Computed values

| Crystal | Space group | Functional | Magnetic moment per atom [μB/atom] |
|---|---|---|---|
| silver niobate | No. 99 | vdW-DF-cx | 0.00 |